Calculated properties

We ran r2SCAN on CoPtB₂ in C2/m, No. 12 and found that its volumetric mass density is 12.28 g cm⁻³, its average nearest-neighbor distance is 1.974 Å, its a-axis lattice constant is 7.517 Å, its unit-cell edge length b is 3.108 Å, its lattice parameter c is 6.391 Å and its lattice parameter β (conventional cell) is 93.16 degrees.

When Zr substituting for V (site 2 of 3) in Ba5V5O14 in P-3m1 (1 in 5) is calculated with r²SCAN+rVV10, the DOS within ~0.4 eV of E_F is 0.287 states/eV per atom, the spin polarization P close to the Fermi level is 95.46 %, the cell spin magnetic moment is 6 μB and the highest spin moment of any atom is 1.757 μB.

When CrB-type nickel monoboride (001) (d_slab = 10.4 Å) is calculated with r2SCAN, the average nearest-neighbor distance is 1.928 Å, the vertical distance between the film's topmost and bottommost nuclei is 8.795 Å and the shortest interatomic contact is 1.782 Å.

We ran PBEsol on a substitutional rhodium impurity at the copper site in anti-ReO3 copper nitride (1/24 substitution) and found that its substitution energy is 1.08 eV.

We ran PBEsol on CePdCd (101̄0) in P6̄2m, No. 189 (d_slab = 13.1 Å) and found that its work function is 3.03 eV.

When a neutral iridium antisite on the lanthanum site in LaIrGe₂Si in I4mm, No. 107 (25 atoms per supercell) is calculated with HSE06, the DOS within ~0.4 eV of E_F is 0.257 states/eV per atom.

When K₂MnCl₄Br₂ (101) in I4/mmm, No. 139 (d_slab = 11.3 Å) is calculated with PBEsol, the ionization potential (IP) is 6.30 eV.

When In₂BiTe (001) in Cmcm, No. 63 (d_slab = 15.3 Å) is calculated with HSE06, the work function is 4.39 eV.